Simulation summary

Task: estimate the HSE result for Si on Hf's site in HfO2 (Pca21) (charge +1, spin 1/2, about C1 symmetry, nucleus: Hf with 7 O at 2.10 to 2.24 Å, 3.62 Å from the atom with the most spin) (remark: the electron may be partly the host's own; the isotropic part lacks core polarization).
Answer: principal component of A(¹⁷⁷Hf) with the smallest absolute value -7.21 MHz, ¹⁷⁷Hf principal hyperfine coupling constant (middle by magnitude) -7.72 MHz and ¹⁷⁷Hf principal hyperfine coupling constant (largest in magnitude) -8.08 MHz